First-principles data

Task: estimate the CCSD(T)//ωB97X-D3(BJ) result for the gas-phase dissociative electron attachment e⁻ + disilazane → SiH3NH + SiH3⁻ (remark: not checked against measurements).
Answer: thermochemical onset at 0 K 3.27 eV

Q: What does rev-vdW-DF2 give for the reaction Al(CH3CH(CH2)CH3)2(acac)* → Al(CH3CH(CH2)CH3)2* + acac* on Al-terminated θ-CuAl2(001) (acac: acetylacetonate) (remark: DFT didn't follow the whole path)?
A: The Al-O bond length in the transition state (breaking bond) is 1.89 Å, the magnitude of the TS imaginary frequency with the slab atoms held fixed is 35 cm^-1 and the ΔZPE‡ (forward) is -0.06 eV.

Task: estimate the DFT-r2SCAN result for an In atom (bonded to 5 O; 3.16 Å from the defect) at an O vacancy (charge 0; the missing O was bonded to 1 In, 1 Ga and 1 Zn; nearest metals Ga at 1.5 Å, Zn at 1.6 Å, In at 2.1 Å, In at 3.2 Å and In at 3.4 Å) in a-InGaZnO (In:Ga:Zn = 4:2:3) (remark: such values missed their lab check, which had only other elements; a learned potential made the glass; the sign means little, as η is near 1).
Answer: ¹¹⁵In C_Q 203 MHz and quadrupolar asymmetry 0.95

Task: estimate the LAK + Boltzmann transport with a constant mean free path result for InNbS2 in P-6m2 (structure optimized with r2SCAN) (remark: the same calculation in r2SCAN missed its lab check).
Answer: apparent carrier conc. n_Hall at 295 K (from magnitude of avg. RH) 3.82 ×10²² cm⁻³ and Hall mobility per nm of mean free path at 295 K 0.643 cm²/(V s)

Task: estimate the harmonic transition-state theory on RPBE//rev-vdW-DF2 result for the reaction Ru(EtCp)(dmpd)* → Ru(dmpd)* + (EtCp)* on Ru(0001) precovered with 0.6 (EtCp) per nm² (1.59 nm² cell, dmpd: 2,4-dimethylpentadienyl) (remark: DFT didn't follow the whole path; the saddle is mainly another motion than the bond's breaking; may be too fast, as any rise to the separated fragments isn't counted; the reactant is unbound in this method, so this means little).
Answer: log10(kf/s⁻¹) at 200 °C -3.1, log10(kf/s⁻¹) at 300 °C -0.3 and log10(kf/s⁻¹) at 400 °C 1.7

Task: estimate the r2SCAN-D4/SMD//B3LYP-D4 with 12 explicit outer waters result for the deprotonation of [Si(C6H5O2)2(OH)2] in water to give [Si(C6H4O2)2(OH)]⁻, H2O and H⁺ (ligand, in any protonation state: catecholate) (remark: the same calculation in ωB97M-V/SMD missed its lab check; the method's mean absolute error on like measurements is 2.6 log units).
Answer: negative base-10 logarithm of the acid dissociation constant at 25 °C -3.1

Task: estimate the DFT-r2SCAN result for the Mg_Si substitutional defect at the Σ11 (113) symmetric [1-10]-tilt grain boundary in fluorite CoSi2 (solute on the most highly compressed Si site, 0.94 nm² of boundary per solute atom) (remark: not checked against measurements).
Answer: energy change on moving the solute from a substitutional site in bulk CoSi2 to the segregation site -0.33 eV

Task: estimate the rev-vdW-DF2 result for SiCl3 on Si-terminated tetragonal MoSi2(112) (remark: this method missed its lab check; some starts fell apart, so it may be short-lived).
Answer: formation energy taking HCl(g), SiH4(g) and H2(g) as reference states -3.52 eV

Q: What does r2SCAN+rVV10 give for a single ruthenium atom on the (0001) face of zinc (remark: this method missed its lab check on barriers; the adatom is partly embedded, or the surface buckles under it)?
A: The lowest hopping diffusion barrier is 0.676 eV.

Task: estimate the DFT-HSE06 result for an O vacancy near the interface of amorphous Al2O3 on amorphous InGa3Zn2O8 (3.0 Å into the amorphous Al2O3 from interface 1, at a site bonded to 3 Al) (remark: one site in one model; this method missed its lab check).
Answer: a_iso (27Al, atom with the most spin, q = +1) 473.3 MHz

Task: estimate the RPBE result for chlorine substituted for silicon at the (011) twin boundary in MnP-structured NiSi (solute coverage 1.51 atoms/nm²) (remark: not checked against measurements).
Answer: segregation energy at the most favourable site relative to the corresponding bulk NiSi site, negative if bound -0.32 eV

Q: What does optB88-vdW//rev-vdW-DF2 give for the reaction Al(CH3CH(CH2)CH3)(acac)* → Al(CH3CH(CH2)CH3)* + acac* on Al/Sc-terminated Al3Sc(111) (acac: acetylacetonate) (remark: the same calculation in rev-vdW-DF2 missed its lab check; DFT didn't follow the whole path)?
A: The activation energy from the adsorbed reactant is 0.53 eV.

Q: What does r2SCAN+rVV10 give for the reaction SiMe3(OMe) → C4H11OSi* + H* (by C-H scission; SiMe3(OMe) = methoxytrimethylsilane) on bare Cu(111) (0.88 nm² cell)?
A: The Bader atomic charge of the Cu atom taking part in the reaction, at the transition state is 0.17 e, the Bader atomic charge of the C atom taking part in the reaction, at the transition state is -0.97 e and the Bader atomic charge of the H atom taking part in the reaction, at the transition state is -0.10 e.

Q: What does B3LYP-D4/C-PCM give for the first intermediate in the aqueous cleavage of the Si-Si bond of SiH2(OH)-SiH2OH (a cluster model of silicon) by HF (3 further explicit waters, etchant at 1 mol/L, associative path; at this point: adduct)?
A: The Si–Si distance to the leaving group is 2.338 Å, the Si–F bond distance (new bond) is 1.858 Å and the angle between the newly bound group and the leaving group at the reaction center is 93 °.

Q: What does rev-vdW-DF2 give for NH3 adsorbed on the (111) face of iridium with an existing adlayer of 1.9 acac/nm² (1.61 nm² cell, acac: acetylacetonate) (remark: this method missed its lab check on clean surfaces; the clean surface's cell may differ in width)?
A: The change in adsorbate binding energy from the clean surface (positive = weakened, negative = strengthened) is -0.10 eV.

Q: What does optB86b-vdW give for a stack of α-In2Se3 (fourfold side down), α-In2Se3 (fourfold side up) and α-In2Se3 (fourfold side down) (bottom to top) in AbBcA BaCcB CaAbC stacking (bottom-up stacking notation, uppercase anions) (remark: not checked against measurements)?
A: The electrostatic potential offset of layer 2 relative to layer 1 (averaged over each layer's atoms, layers labelled from the bottom) is 36.7 mV and the electrostatic potential offset of layer 3 relative to layer 2 (averaged over each layer's atoms, layers labelled from the bottom) is -29.5 mV.